DFT results

crystal	space group	system	method	remark	result
cation-ordered rock-salt Li$_{3}$NbO$_{4}$	-	-	G0W0+BSE	-	binding energy of the first direct exciton 1.330 eV; lowest optically allowed excitonic transition energy 5.340 eV; n(589 nm) with excitonic effects 1.962
orthorhombic Ba$_{3}$Ag$_{3}$Cd$_{2}$InGe$_{6}$	F222	-	WC	-	DOS near E$_{F}$ (about ±0.4 eV) 0.274 states/eV per atom
orthorhombic CoRhNiAg	Cmm2	-	HSE06	-	net magnetization 0.93 μB per atom
tetragonal Zr$_{4}$RhMn	I422	-	PET-OMat-S (machine-learned potential)	-	mean atomic volume 19.6 A^3/atom
MgScNO	Pbcm	-	HSE06	-	calculated direct gap E$_{g}$,dir 2.777 eV
rhombohedral TiV$_{2}$NiSi$_{2}$	R$\bar{3}$m	biaxially strained by -4.5% in the (0001) plane, cell otherwise fixed	r²SCAN	-	mean nearest-neighbour distance 2.371 angstrom; shortest Ti–neighbor distance in the first coordination shell 2.536 angstrom; longest Ti–X distance (X = first-shell neighbor) 2.831 angstrom
C20H17ClN2O4	P1	at 1.5 GPa	r²SCAN+D3(BJ)	doubtful	harmonic mean of the directional hole effective masses 2.850 m0
Al4GeO4	Cmc21	-	SevenNet-l3i5 (machine-learned potential)	without LO-TO splitting	ω$_{max}$(Γ) 792 cm^-1